Computed values

At the DFT-HSE06 level, spinel MnRh₂O₄ shows a formation enthalpy of -1.28 eV per atom.

According to r2SCAN+rVV10, the Na₂PtSe₂ (023) surface (Cmc2₁) (remark: may be polar) has a surface energy σ of 0.70 J m⁻².

According to the RPA on the volume (on r2SCAN's orbitals), Be₂PN₃ (Cmc2₁) has a V_RPA of 7.81 Å3/atom.

At the AFQMC on cohesion (against r2SCAN) level, CaMg₂As₂ (P-3m1) shows a cohesive energy correction ΔE_coh from AFQMC of -0.11 eV per atom.

At the DFT-r2SCAN level, Li2SrSiS4 (I-42m) shows a formation enthalpy of -1.58 eV per atom.

According to DFT-r2SCAN, TiWP₂ (Imm2) has a shear modulus of elasticity of 120 GPa and a modulus of elasticity of 300 GPa.

At the DFT-r2SCAN level, the Rb₂NaAu₇ (110) surface (Cmmm) shows a WF of 2.78 eV.

According to the RPA on formation and cohesion (on r2SCAN's orbitals), B31 RhSi has an E_coh (RPA) of 5.83 eV per atom and a RPA formation energy of -0.77 eV per atom. As measured, RhSi (P213) has a formation enthalpy of -0.63312 eV/atom.

At the the RPA on a reaction (on r2SCAN's orbitals, with some energies from r2SCAN+rVV10) level, KBiP₂S₆ (P2₁) (remark: with the correction of another form of a product) shows a reaction energy ΔE for decomposition releasing solid S in the random-phase approximation of 0.56 eV per S atom.

At the the RPA on formation and cohesion (on r2SCAN's orbitals) level, Hf₂NbFe₈Al (R3m) shows an E_coh (RPA) of 4.96 eV per atom and a RPA formation energy of -0.238 eV per atom.

According to DFT-r2SCAN, α-KAlH₄ has a shear modulus of elasticity of 8 GPa and a modulus of elasticity of 19 GPa.

According to DFT-r2SCAN, Zn4Se3S (I-42m) has a formation enthalpy of -0.88 eV per atom.